formula & space group & case & functional & result \\
\hline
Zn$_2$MnTa$_2$O$_8$ & #15 & - & HSE06, on the structure from r2SCAN+U, of the electrons alone, at long wavelengths & optical anisotropy Δn 0.063; refraction index 2.047 \\
CoC$_6$N$_6$H$_3$ (trihydrogen hexacyanocobaltate) & #162 & (0001) surface plane, non-spin-polarized & r2SCAN+rVV10 & surface energy 0.40 J m-2 \\